Calculated properties

[PBE] CoLi2O4Ti in C2/m, No. 12, (010) facet, 7.4 Å film (remark: doubtful): surface formation energy = 1.4 J m-2
[PBE0@PBE] wurtzite AlN in P63mc: calculated maximum gap around the Fermi energy = 6.187 eV, calculated HOMO-LUMO gap = 6.187 eV [measured: band gap = 6.0 eV (wurtzite, 300 K)]
[PBE+D3] zinc blende CSn, (110) facet, 5.3 Å film, hydrogen-capped: valence band maximum below the vacuum level = 4.7 eV
[PBEsol] θ-NTa, (11-20) facet, 8.8 Å film: WF = 4.5 eV [measured: NTa (phase not stated): work function = 4.3 eV (film, approximate, gate metal)]
[MACE-MPA-0 (machine-learned potential)] AlO3Sc in R3c, No. 161, (11-20) facet, 7.6 Å film: surface formation energy = 1.4 J m-2
[PBE] HfNi3 in P63/mmc, No. 194, (0001) facet, 12.9 Å film (remark: doubtful): density of states N(E) averaged over approximately E_F ± 0.2 eV = 0.348 states/eV per atom
[HSE06@PBE] Li2AgAlN2 in Pmn21, (100) surface, 9.7 Å film (remark: doubtful: the cells may differ in a second way, such as a distortion that only some of them made, so their differences needn't come from the stated change): valence band maximum below the vacuum level = 3.6 eV
[PBEsol] MoTa in Pm-3m, No. 221, (110) facet, 18.1 Å film: WF = 4.7 eV
[PBE] MgO3Ti in C2/m, No. 12 (remark: doubtful): electron effective mass = 5.03 mₑ
[PBE+D4] In6S3Se2Te in Cm, No. 8, nanosheet, 1 layer (remark: doubtful): valence band maximum below the vacuum level = 6.1 eV
[MACE-MPA-0 (machine-learned potential)] AsIn2P in P3m1, No. 156, (11-20) facet, 8.4 Å film: surface formation energy = 0.4 J m-2
[PBE] MgS5Zn4 in R3m, No. 160, (11-20) facet, 3.9 Å film: valence band maximum below the vacuum level = 6.2 eV
[PBE0@PBE] ClTl in Fm-3m, No. 225, (001) facet, 6.5 Å film: EA = 1.7 eV
[PBE] CsCl-type HgLa, (110) facet, 16.6 Å film: average nearest-neighbor distance = 3.329 Å, slab thickness d between the centres of the outermost atoms = 13.80 Å, minimum atomic pair distance r_min = 3.248 Å
[PBEsol] FeNi in R-3m, No. 166, (10-10) facet, 5.7 Å film: surface formation energy = 2.7 J m-2
[PBE+D3(BJ)] In2SSe in Cm, No. 8, nanosheet, 1 layer (remark: doubtful): valence band maximum below the vacuum level = 5.7 eV